Within DFT (r2SCAN), GaP [P4_2/mnm] is found to have a harmonic average of the effective mass of holes over crystal directions of 0.324 m_0. In the lab, GaP (F-43m) shows a hole mass of 0.5 m_e (mean value).
Within LAK, SnPbBiSbO4Cl2 [Amm2] (periodic 1/1 multilayer) is found to have a harmonic average of the effective mass of holes over crystal directions of 2.843 m_0.
Within BLYP, SrAsH [R3m] is found to have a harmonic average of the effective mass of holes over crystal directions of 0.272 m_0.
Within hybrid DFT (HSE06), LiCuAl2Se2S2 [P-4] (periodic 2/2 multilayer) (remark: doubtful) is found to have a harmonic average of the effective mass of holes over crystal directions of 1.166 m_0.